LDA predicts that Sn dissolved in Ag at 500°C under +0.9 GPa (remark: positive pressure is hydrostatic tension) has an activation barrier for impurity exchange with a neighbouring vacancy of 0.517 eV, a relaxation volume of the impurity atom of 5.85 Å^3, an Ea for solute diffusion of 1.59 eV and a log10 impurity diffusivity [cm^2/s] of -12.25.